Formula & System & Functional & Remark & NQCC C_Q for ¹⁷O [MHz] \\
\hline
amorphous InGaZnO4 & O atom (bonded to 2 In, 1 Ga and 1 Zn; 3.81 Å from the defect) at interstitial H (charge -1; as H on metal; nearest metals Zn at 1.6 Å, Zn at 1.7 Å, In at 3.2 Å, In at 3.2 Å and Ga at 3.3 Å) & HSE06 on r2SCAN geometries & such values missed their lab check; a learned potential made the glass; usually not the lowest form at this charge & 2.61 \\